B2 IrAl (Pm-3m, no. 221) by AM05 -> Voigt–Reuss–Hill shear modulus 103.9 GPa, aggregate Young's modulus Y (VRH) 273.9 GPa, stiffness matrix element C11 335.8 GPa, stiffness matrix element C12 208.5 GPa, stiffness matrix element C44 144.3 GPa
SnSi3 (P3m1) by PBEsol -> Voigt–Reuss–Hill shear modulus 42.29 GPa, aggregate Young's modulus Y (VRH) 106.5 GPa, stiffness matrix element C11 131.6 GPa, stiffness matrix element C12 51.92 GPa, stiffness matrix element C13 32.15 GPa, stiffness matrix element C33 169.2 GPa